Computed values

Crystal & Space group & System & Method & Remark & Result & experimental value \\
\hline
NiPdGe & P4/nmm, No. 129 & platinum at the nickel position (Pt$_{Ni}$), 1 in 8 & PET-OMat-S (machine-learned potential) & - & substitutional energy 0.09 eV & - \\
Zn2SeTe & I-42d & (110) surface, 6.2 Å film & SOGGA & - & electron affinity 3.62 eV & - \\
La$_{5}$CaS$_{8}$ & I$\bar{4}$, No. 82 & neutral antisite calcium on the lanthanum sublattice (Ca$_{La}$) (site 1 of 2), 28-atom cell & HSE06 hybrid DFT & - & DOS near E$_{F}$ (about ±0.4 eV) 0.333 states/eV per atom & - \\
cupric molybdate & C2/c, No. 15 & - & r2SCAN meta-GGA & - & highest spin magnetic moment among all atomic sites 0.645 Bohr magnetons; median optical transition energy 4.960 eV & - \\
AgRhBa$_{2}$N & P4/mmm, No. 123 & - & HSE12s & - & DOS near E$_{F}$ (about ±0.4 eV) 0.363 states/eV per atom & - \\
MoCrP4 & Cm & - & r2SCAN+rVV10 & - & theoretical bandgap 0.00 eV & - \\
TaZr$_{3}$C$_{2}$N$_{2}$ & R$\bar{3}$m, No. 166 & (11$\bar{2}$0) surface, 6.4 Å film & HSE06 hybrid DFT & doubtful: it includes the strain energy of another functional's geometry & surface energy 3.25 J/m^2 & - \\
InPdSr & P$\bar{6}$2m, No. 189 & - & r2SCAN meta-GGA & - & ΔH$_{f}$ -0.69 eV per atom & - \\
ZnCd$_{3}$S$_{3}$Se & Amm2, No. 38 & neutral cadmium self-interstitial (Cd$_{i}$), 32-atom cell, from the pure elements & PET-OMAD-S+D3(BJ) (machine-learned potential) & - & E$_{form}$ 2.20 eV & - \\
SnRbCsI$_{6}$ & F$\bar{4}$3m, No. 216 & iron at the tin position (Fe$_{Sn}$), 1 in 4 & SOGGA & doubtful & substitutional energy 1.73 eV & - \\
ZrCo2BSi & I4mm & Ga substituting for B, 1 in 5 & GGA-PBEsol & - & substitutional energy 1.21 eV & - \\
CoRuScP$_{2}$ & I$\bar{4}$m2, No. 119 & - & MACE-MPA-0 (machine-learned potential) & without LO-TO splitting & highest-frequency Γ mode without LO–TO splitting 427 cm⁻¹ & - \\
FeBi2O6 & P42/mnm & Si substituting for Bi, 1 in 8 & r2SCAN meta-GGA & - & substitutional energy -4.08 eV & - \\
orthorhombic strontium tin oxide & Pnma, No. 62 & - & DD-r2SCANH & - & theoretical largest gap near E$_{F}$ 4.729 eV; theoretical HOMO-LUMO gap 4.729 eV & band gap 3.93 eV \\
CaBaS$_{2}$ & P6$_{3}$/mmc, No. 194 & yttrium at the calcium position (Y$_{Ca}$), 1 in 8 & HSE06 hybrid DFT & - & theoretical HOMO-LUMO gap 0.000 eV & - \\
Sn$_{2}$Si$_{3}$C$_{2}$Ge$_{3}$ & I$\bar{4}$m2, No. 119 & indium at the silicon position (In$_{Si}$) (next to 4 C), 1 in 15 & r2SCAN+SOC & - & DOS near E$_{F}$ (about ±0.4 eV) 0.088 states/eV per atom & - \\
CuMgBaAs$_{2}$ & I$\bar{4}$m2, No. 119 & - & r2SCAN meta-GGA & - & a-axis lattice constant 4.217 Å; unit cell dimension c 12.97 Å; ρ 5.400 g/cm^3; mean nearest-neighbour (NN) spacing 2.753 Å; shortest interatomic distance 2.575 Å & - \\
Ba2Mg2Sb2O & P63/mmc & - & GGA-PBEsol & - & a-axis lattice constant 4.748 Å; unit cell dimension c 19.92 Å & - \\
NiZrSi & P4/nmm, No. 129 & (001) surface, 6.3 Å film & r2SCAN+rVV10 & - & DOS near E$_{F}$ (about ±0.2 eV) 0.415 states/eV per atom & - \\
Nb2FeB2 & P4/mbm & Pt substituting for Fe, 1 in 6 & MACE-MPA-0 (machine-learned potential) & - & substitutional energy -0.46 eV & - \\
BiPbSbO$_{6}$ & P312, No. 149 & - & r2SCAN meta-GGA & - & ρ 7.593 g/cm^3; mean nearest-neighbour (NN) spacing 2.080 Å; a-axis lattice constant 5.473 Å; unit cell dimension c 5.344 Å; Sb–neighbour distance averaged over the 6 closest atoms 2.005 Å; Bi–neighbour distance averaged over the 6 closest atoms 2.117 Å & - \\
AlZnV$_{4}$C$_{2}$ & P$\bar{6}$m2, No. 187 & (11$\bar{2}$0) surface, 7.2 Å film & r2SCAN meta-GGA & - & DOS near E$_{F}$ (about ±0.2 eV) 0.740 states/eV per atom & - \\
Al$_{2}$Ga$_{7}$InAs$_{2}$Sb$_{8}$ & Pm, No. 6 & - & PET-OMat-S+D3(BJ) (machine-learned potential) & - & incompressibility 51 GPa & - \\
AlPdMg$_{5}$ & P4/mmm, No. 123 & neutral antisite palladium on the aluminum sublattice (Pd$_{Al}$), 56-atom cell, from the pure elements & GGA-PBEsol & doubtful & E$_{form}$ -1.25 eV & - \\